Within DFT (PBE), Cu substituting for Mg in spinel MgRh2O4 (Fd-3m) (1 in 8) is found to have a length of lattice vector a of 8.623 Å, an avg. dopant–NN distance (4 neighbors) of 2.066 Å and a change in average atomic volume of -0.052 %.
trigonal Mo4S3Se4Te (P3m1, no. 156) was studied in rev-vdW-DF2, where its length of lattice vector a equals 3.279 Å and its c lattice constant equals 25.80 Å.
Y3CdAlS7 (P63) was studied in DFT (PBEsol), where its length of lattice vector a equals 9.570 Å, its c lattice constant equals 6.181 Å, its ρ equals 4.272 g/cm³, its mean nearest-neighbour distance equals 2.487 Å and its average bond length from Al to its 4 closest atoms equals 2.253 Å.
Measurements on SrCeO3 (orthorhombic perovskite, Pnma) find a density of 5.81 g/cm³ (298 K, theoretical density from lattice parameters, X-ray diffraction). Within DFT (PBE), trigonal strontium cerate (P3m1, no. 156) is found to have a length of lattice vector a of 3.862 Å, a c lattice constant of 6.083 Å, a ρ of 5.828 g/cm³ and a mean nearest-neighbour distance of 2.309 Å.